Compound & Space group & System & Functional & Remark & Result & experimental value \\
\hline
Hf2VN3 & P-3m1 & Zr substituting for Hf (site 1 of 2), 25% Zr & DFT-PBE & - & density of electronic states g(E) within roughly 0.4 eV on either side of the Fermi level 0.496 states/eV per atom & - \\
(010) NbMn surface & Cmmm, No. 65 & 8.9 Å thin film & DFT-PBEsol & - & calculated band gap E$_g$ 0.00 eV & - \\
Pt$_3$Se$_5$S & R3, No. 146 & two-dimensional crystal, 3 ML & PBE+D3(BJ) & doubtful & density of electronic states g(E) within roughly 0.2 eV on either side of the Fermi level 0.154 states/eV per atom & - \\
rock-salt cesium chloride & Fm$\bar{3}$m, No. 225 & - & DFT-PBEsol & - & average high-frequency dielectric constant 2.501; polarization-averaged long-wavelength refractive index 1.581; optical anisotropy Δn (n$_e$ − n$_o$) 0.000 & refractive index 1.534 (rock-salt, at 589 nm, high-temperature phase); CsCl (Pm-3m): electronic permittivity 2.62 (optical frequencies) \\
Si$_2$GeSn & Pmm2, No. 25 & neutral Sn self-interstitial, 32-atom simulation cell & DFT-PBEsol & - & largest atomic shift in the host crystal 2.323 Å & - \\
Mo4SSe5Te2 & Pm & neutral S-on-Te antisite (site 1 of 2), 24-atom cell, from the pure elements & PBE+D3(BJ) & - & formation energy E$_f$ -1.29 eV & - \\
Rh2O3(II)-type indium oxide & - & neutral Li interstitial defect, 40-atom simulation cell & DFT-PBEsol & - & calculated largest gap near E$_F$ 0.857 eV; calculated energy of the lowest unoccupied state relative to the highest occupied state 0.000 eV & undoped In2O3 (Ia-3): band gap 2.7 eV (300 K, indirect) \\
(110) CoNiCu$_2$ surface & Pmmm, No. 47 & 4.1 Å thin film & EAM (force field) & - & surface formation energy 1.67 J m-2 & - \\
Hf2TiSnS8 & Cm & sheet, 1 layer & PBE+D3(BJ) & - & cleaving energy 0.39 J m-2 & - \\
spinel MgRh$_2$O$_4$ & Fd$\bar{3}$m, No. 227 & Mg-site Cu, 1/8 substitution & B3LYP & - & calculated largest gap near E$_F$ 1.821 eV; maximum site-projected spin moment 0.503 μ_B & - \\
TaNbAsP & Imm2, No. 44 & - & DFT-PBE & - & bulk modulus B$_0$ 182 GPa & - \\
Cs$_4$Pb$_4$Br$_{11}$Cl & Pm, No. 6 & - & PET-OMAD-S+D3(BJ) (machine-learned potential) & - & volume per atom 34.0 Å^3/atom & - \\